Computed values

Calculations on monoclinic FeCo3Ni intermetallic [P21/m, #11] with DFT-r2SCAN yield a density of 8.833 g/cm³, a mean distance to the nearest neighbour of 2.443 Å, a lattice constant a of 5.573 Å, a lattice constant b of 3.516 Å, a lattice constant c of 5.590 Å and a β of the conventional cell of 90.40 °.
Calculations on orthorhombic niobium molybdenum selenide NbMoSe4 [Pmma, #51] with r2SCAN+D3(BJ) yield a density of 6.582 g/cm³, a mean distance to the nearest neighbour of 2.545 Å, a lattice constant a of 12.85 Å, a lattice constant b of 3.383 Å and a lattice constant c of 5.861 Å.
With DFT-r2SCAN, we obtain for tetragonal ZrSiC2 [P-4m2, #115] a density of 4.478 g/cm³, a mean distance to the nearest neighbour of 2.003 Å, a lattice constant a of 3.312 Å, a lattice constant c of 4.845 Å and a mean distance from the Zr site to its 4 nearest neighbours of 2.165 Å.
Calculations on tetragonal K2CP2 [I4/mmm, #139] with DFT-r2SCAN yield a density of 1.333 g/cm³, a mean distance to the nearest neighbour of 2.302 Å, a lattice constant a of 6.453 Å, a lattice constant c of 9.101 Å and a mean distance from the P site to its first shell of neighbours of 1.646 Å.
Calculations on orthorhombic lutetium titanium niobium oxide Lu2TiNbO7 [Cmcm, #63] with DFT-r2SCAN yield a density of 7.527 g/cm³, a mean distance to the nearest neighbour of 2.063 Å, a lattice constant a of 10.29 Å, a lattice constant b of 7.172 Å, a lattice constant c of 7.203 Å and a mean distance from the Ti site to its 8 nearest neighbours of 2.405 Å.
With DFT-r2SCAN, we obtain for orthorhombic ZrTi2Pt intermetallic [Ama2, #40] a density of 9.161 g/cm³, a mean distance to the nearest neighbour of 2.641 Å, a lattice constant a of 5.169 Å, a lattice constant b of 7.337 Å, a lattice constant c of 7.305 Å and a mean distance from the Zr site to its 14 nearest neighbours of 3.016 Å.
With DFT-PBEsol, we obtain for tetragonal FeCu8 intermetallic [I4/mmm, #139] a density of 9.127 g/cm³, a mean distance to the nearest neighbour of 2.519 Å, a lattice constant a of 7.606 Å, a lattice constant c of 3.548 Å and a mean distance from the Cu site to its 12 nearest neighbours of 2.527 Å.
Calculations on monoclinic tantalum platinum germanide TaPtGe [P21/m, #11] with DFT-r2SCAN yield a density of 15.34 g/cm³, a mean distance to the nearest neighbour of 2.565 Å, a lattice constant a of 4.257 Å, a lattice constant b of 3.524 Å, a lattice constant c of 6.588 Å and a β of the conventional cell of 100.6 °.
With DFT-r2SCAN, we obtain for cubic Cs2TeI6 [Fm-3m, #225] a density of 4.554 g/cm³, a mean distance to the nearest neighbour of 3.235 Å, a lattice constant a of 11.90 Å and a mean distance from the Te site to its 6 nearest neighbours of 2.958 Å. In the lab, it shows a density of 4.7 g/cm³ (cubic) and a = 11.72 Å (cubic).
With DFT-r2SCAN, we obtain for tetragonal Ca5Pb4Al intermetallic [P4/mmm, #123] (under an applied pressure of 0.5 GPa) a density of 6.144 g/cm³, a mean distance to the nearest neighbour of 3.322 Å, a shortest distance from Al to its first shell of neighbours of 3.189 Å, a longest distance from Al to its first shell of neighbours of 3.189 Å and a change in volume of -1.272 %.
With DFT-r2SCAN, we obtain for cubic vanadium platinum boride V2Pt6B [Fm-3m, #225] a density of 16.29 g/cm³, a mean distance to the nearest neighbour of 2.250 Å, a lattice constant a of 8.059 Å and a mean distance from the V site to its 12 nearest neighbours of 2.850 Å.
With DFT-PBEsol, we obtain for monoclinic Mn3Fe3Pd2Ni4 intermetallic [P2/m, #10] a density of 8.894 g/cm³, a mean distance to the nearest neighbour of 2.493 Å, a lattice constant a of 7.445 Å, a lattice constant b of 2.644 Å, a lattice constant c of 7.879 Å and a β of the conventional cell of 110.1 °.
With DFT-r2SCAN, we obtain for cubic tin cadmium sulfide Sn3CdS4 [P-43m, #215] a density of 3.897 g/cm³, a mean distance to the nearest neighbour of 2.665 Å, a lattice constant a of 6.336 Å and a mean distance from the Sn site to its 4 nearest neighbours of 2.801 Å.
With r2SCAN+rVV10, we obtain for orthorhombic ordered CdSe0.5Te0.5 [Pmmn, #59] a density of 7.045 g/cm³, a mean distance to the nearest neighbour of 2.822 Å, a lattice constant a of 4.154 Å, a lattice constant b of 4.163 Å, a lattice constant c of 11.76 Å and a mean distance from the Cd site to its 3 nearest neighbours of 2.892 Å.
Calculations on tetragonal BaCuPSe4 [I-4, #82] with DFT-r2SCAN yield a density of 4.335 g/cm³, a mean distance to the nearest neighbour of 2.409 Å, a lattice constant a of 7.223 Å, a lattice constant c of 8.043 Å and a mean distance from the Se site to its 2 nearest neighbours of 2.313 Å.
With DFT-r2SCAN, we obtain for orthorhombic Ba2TiO3H [Immm, #71] a density of 5.776 g/cm³, a mean distance to the nearest neighbour of 2.203 Å, a lattice constant a of 3.922 Å, a lattice constant b of 4.078 Å, a lattice constant c of 13.36 Å and a mean distance from the Ti site to its 6 nearest neighbours of 1.990 Å.
With DFT-r2SCAN, we obtain for tetragonal MgCoAgIn intermetallic [P-42m, #111] a density of 7.515 g/cm³, a mean distance to the nearest neighbour of 2.762 Å, a lattice constant a of 6.475 Å, a lattice constant c of 6.449 Å and a mean distance from the Co site to its 12 nearest neighbours of 2.927 Å.
Calculations on trigonal La2CCl2 [P-3m1, #164] with rVV10 yield a density of 4.563 g/cm³, a mean distance to the nearest neighbour of 2.830 Å, a lattice constant a of 4.039 Å, a lattice constant c of 9.293 Å and a mean distance from the La site to its 6 nearest neighbours of 2.848 Å.
With DFT-PBEsol, we obtain for Ni [Fm-3m] a density of 9.387 g/cm³, a mean distance to the nearest neighbour of 2.449 Å, a lattice constant a of 3.463 Å and a mean distance from the Ni site to its 12 nearest neighbours of 2.449 Å. When Ni (Fm-3m) is measured, the density is 8.902 g/cm³ (99.95% pure) and a = 3.525 Å (cubic).
Calculations on HfZr4CN4 [R3m] with DFT-PBEsol yield a density of 8.521 g/cm³, a mean distance to the nearest neighbour of 2.266 Å, a lattice constant a of 3.233 Å, a lattice constant c of 39.50 Å and a mean distance from the Zr site to its 6 nearest neighbours of 2.295 Å.
With DFT-r2SCAN, we obtain for hexagonal ruthenium silicide Ru2Si [P63/mmc, #194] a density of 9.677 g/cm³, a mean distance to the nearest neighbour of 2.480 Å, a lattice constant a of 4.153 Å, a lattice constant c of 5.290 Å and a mean distance from the Ru site to its first shell of neighbours of 2.667 Å. Experimentally, Ru2Si (orthorhombic, Pnma) has a density of 9.75 g/cm³.
With DFT-r2SCAN, we obtain for cubic BaSrCrNbO6 [F-43m, #216] (↑↓↑↓ spin stacking of (111) planes) a density of 6.099 g/cm³ and a mean distance to the nearest neighbour of 2.157 Å.
Calculations on CrPd12 [Im-3] with DFT-PBEsol (remark: not the ground state) yield a density of 11.48 g/cm³, a mean distance to the nearest neighbour of 2.602 Å, a lattice constant a of 7.271 Å and a mean distance from the Cr site to its 12 nearest neighbours of 2.602 Å.
With DFT-r2SCAN, we obtain for tetragonal Lu2SbO2 [I4/mmm, #139] a density of 9.083 g/cm³, a mean distance to the nearest neighbour of 2.425 Å, a lattice constant a of 3.761 Å, a lattice constant c of 13.02 Å and a mean distance from the Sb site to its 20 nearest neighbours of 3.628 Å.
Calculations on tetragonal LaPdAl5 intermetallic [P4/mmm, #123] with DFT-PBEsol yield a density of 4.689 g/cm³, a mean distance to the nearest neighbour of 2.719 Å, a lattice constant a of 4.371 Å, a lattice constant c of 7.049 Å and a mean distance from the La site to its 12 nearest neighbours of 3.076 Å.
With r2SCAN+rVV10, we obtain for rhombohedral tin indium selenide SnIn2Se4 [R3m, #160] (R3m configuration, 10% heteroatomic pairs) a density of 6.117 g/cm³, a mean distance to the nearest neighbour of 2.751 Å, a lattice constant a of 4.004 Å and a lattice constant c of 77.91 Å.
Calculations on rhombohedral ordered In0.6Al0.4As [R3m, #160] with DFT-r2SCAN yield a density of 4.912 g/cm³, a mean distance to the nearest neighbour of 2.526 Å, a lattice constant a of 4.194 Å, a lattice constant c of 51.46 Å and a mean distance from the As site to its 4 nearest neighbours of 2.572 Å.
Calculations on LaFePdSb2 [P4/nmm] with DFT-r2SCAN yield a density of 8.535 g/cm³, a mean distance to the nearest neighbour of 2.712 Å, a lattice constant a of 4.579 Å, a lattice constant c of 10.11 Å and a mean distance from the Fe site to its 5 nearest neighbours of 2.532 Å.
With DFT-PBEsol, we obtain for CsCl-type LiCl a density of 2.095 g/cm³, a mean distance to the nearest neighbour of 2.795 Å, a lattice constant a of 3.227 Å and a shortest distance from Li to another atom of 2.795 Å. Measurements on LiCl (rock salt, Fm-3m) find a density of 2.068 g/cm³ (295 K, X-ray density).
With DFT-PBEsol, we obtain for hexagonal MoPt5 intermetallic [P-62m, #189] a density of 19.81 g/cm³, a mean distance to the nearest neighbour of 2.739 Å, a lattice constant a of 4.778 Å, a lattice constant c of 4.543 Å and a mean distance from the Pt site to its 12 nearest neighbours of 2.768 Å.
Calculations on trigonal manganese oxide Mn6O [P-31m, #162] with DFT-r2SCAN yield a density of 8.267 g/cm³, a mean distance to the nearest neighbour of 1.944 Å, a lattice constant a of 4.529 Å, a lattice constant c of 3.908 Å and a mean distance from the Mn site to its first shell of neighbours of 1.944 Å.
With DFT-r2SCAN, we obtain for trigonal calcium strontium niobium oxide Ca3SrNb2O9 [P-3m1, #164] a density of 3.961 g/cm³, a mean distance to the nearest neighbour of 2.083 Å, a lattice constant a of 5.664 Å, a lattice constant c of 8.114 Å and a mean distance from the Sr site to its 6 nearest neighbours of 2.424 Å.